First-principles data

compound & symmetry & system & theory & remark & result \\
\hline
α-gallium sesquioxide & R-3c, rhombohedral & hafnium on the gallium site, chemical potentials referenced to the elemental phases & rev-vdW-DF2 with HSE06 band edges & not checked against measurements & formation energy (EF = Eg/2) -4.49 eV; most stable charge state with the Fermi level at midgap 1 e \\
hydroxylated monoclinic HfO2(-111), with 2.3 terminal OH and 2.3 bridging OH per nm² & - & reaction O-Hf(NMe2)3* → O-Hf(NMe2)(NMeCH2)* + HNMe2 (hydrogen transfer between ligands; following O-H* + Hf(NMe2)4 → O-Hf(NMe2)3* + HNMe2; the grafted Hf is bonded to two O of the surface), 1.31 nm² cell & rev-vdW-DF2//r²SCAN+rVV10 & not checked against measurements & energy of reaction to the separated products 2.23 eV; reaction energy to the adsorbed products, before desorption 1.05 eV; desorption energy of the gaseous product 1.18 eV \\
F on O's site in amorphous In-Ga-Zn oxide (In:Ga:Zn = 1:3:2) & - & at an O site originally bonded to Ga at 1.85 Å, Ga at 1.87 Å, Ga at 1.89 Å & DD-PBE0 & a learned potential made the glass; not checked against measurements; one site in one model; the ion has left its site, so it's more like an interstitial near a neutral vacancy & trap depth Ec − Et (+/−) 0.48 eV \\
SiO2 on strained Si0.5Ge0.5(001) lattice-matched in plane to Si & - & Si atom (bonded to 1 H at 1.47 Å and 3 O at 1.61 to 1.64 Å; 3.6 Å into the amorphous SiO2 from the interface) in a stack & PBEsol ΔSCF on HSE06 geometries & atoms' shifts narrowly missed their lab check; one small model of the interface; the alloy is an ordered stand-in; the frozen core made Si's shifts 12% too large in test molecules; includes this model's interface dipole & Si 2p binding energy shift relative to the average inside the Si0.5Ge0.5 layer 3.40 eV; silicon 2p binding energy shift excluding final-state effects, measured from the average line inside the Si0.5Ge0.5 1.06 eV; final-state contribution to the Si 2p core-level shift relative to the mean line inside the Si0.5Ge0.5 2.34 eV \\